First-principles data

Q: What does r2SCAN+rVV10 and r2SCAN give for KZnAs (space group #187)?
A: The ⟨ħω_LO⟩ is 23 meV.

Q: What does r2SCAN+rVV10 and r2SCAN give for Sn2SeS (space group Pmn21)?
A: The ⟨ħω_LO⟩ is 26 meV.

Q: What does r2SCAN+rVV10 and r2SCAN give for Cu2CrS4 (space group #111)?
A: The ⟨ħω_LO⟩ is 39 meV.

Task: estimate the r2SCAN+rVV10 and r2SCAN result for CsHoZnSe3 (space group Cmcm).
Answer: ⟨ħω_LO⟩ 21 meV

Task: estimate the r²SCAN result for sphalerite (zinc sulfide).
Answer: ⟨ħω_LO⟩ 42 meV

Task: estimate the r²SCAN result for TmBi2O4Cl (space group #123).
Answer: ⟨ħω_LO⟩ 48 meV

Q: What does r²SCAN give for Bi2ZnPtO6 (space group #14)?
A: The ⟨ħω_LO⟩ is 46 meV.

Task: estimate the r2SCAN+rVV10 and r2SCAN result for Rb2ZnP2Se6 (space group #2).
Answer: ⟨ħω_LO⟩ 16 meV

Q: What does r2SCAN+rVV10 and r2SCAN give for SnS (space group P-1)?
A: The ⟨ħω_LO⟩ is 29 meV.

Q: What does r²SCAN give for Na3NiH5 (space group Cmcm)?
A: The ⟨ħω_LO⟩ is 41 meV.

Task: estimate the r2SCAN+rVV10 and r2SCAN result for BaInAsO (space group #26).
Answer: ⟨ħω_LO⟩ 33 meV

Task: estimate the r²SCAN result for chalcopyrite BeGeN2.
Answer: ⟨ħω_LO⟩ 107 meV

Q: What does r2SCAN+rVV10 and r2SCAN give for PrTeCl (space group #129)?
A: The ⟨ħω_LO⟩ is 23 meV.

Q: What does r2SCAN+rVV10 and r2SCAN give for strontium trisulfide (SrS3) (space group #41)?
A: The ⟨ħω_LO⟩ is 17 meV.

Task: estimate the r²SCAN result for orthorhombic magnesium germanium nitride (space group #33).
Answer: ⟨ħω_LO⟩ 94 meV

Task: estimate the r2SCAN+rVV10 and r2SCAN result for KHoS2 (space group #166).
Answer: ⟨ħω_LO⟩ 36 meV

Q: What does r2SCAN+rVV10 and r2SCAN give for SrAg2Te2 (space group #164)?
A: The ⟨ħω_LO⟩ is 18 meV.

Task: estimate the r2SCAN+rVV10 and r2SCAN result for Tl4CdI6 (space group #128).
Answer: ⟨ħω_LO⟩ 11 meV

Task: estimate the r²SCAN result for LaZnAsO (space group R-3m).
Answer: ⟨ħω_LO⟩ 41 meV

Task: estimate the r2SCAN+rVV10 and r2SCAN result for InPSe2S2 (space group #5).
Answer: ⟨ħω_LO⟩ 24 meV

Q: What does r²SCAN give for CuGaAl4Se8 (space group #111)?
A: The ⟨ħω_LO⟩ is 36 meV.

Q: What does r²SCAN give for BaSrZnN2 (space group #107)?
A: The ⟨ħω_LO⟩ is 38 meV.

Task: estimate the r²SCAN result for Mg2SeS (space group P3m1).
Answer: ⟨ħω_LO⟩ 47 meV

Q: What does r2SCAN+rVV10 and r2SCAN give for Ag3NbTe2S2 (space group Cmm2)?
A: The ⟨ħω_LO⟩ is 25 meV.

Q: What does r2SCAN+rVV10 and r2SCAN give for YInS2 (space group #160)?
A: The ⟨ħω_LO⟩ is 25 meV.

Task: estimate the r²SCAN result for Ag2In2SiS6 (space group #9).
Answer: ⟨ħω_LO⟩ 25 meV

Task: estimate the r²SCAN result for KErO2 (space group #166).
Answer: ⟨ħω_LO⟩ 63 meV

Q: What does r2SCAN+rVV10 and r2SCAN give for BaCu2GeSe4 (space group P3121)?
A: The ⟨ħω_LO⟩ is 20 meV.

Task: estimate the r²SCAN result for PbHfS3 (space group #62).
Answer: ⟨ħω_LO⟩ 27 meV

Task: estimate the r²SCAN result for AgScSnS4 (space group Imma).
Answer: ⟨ħω_LO⟩ 37 meV

Task: estimate the r²SCAN result for strontium thioaluminate (SrAl2S4) (space group #70).
Answer: ⟨ħω_LO⟩ 37 meV

Task: estimate the r²SCAN result for YBiO3 (space group #62).
Answer: ⟨ħω_LO⟩ 58 meV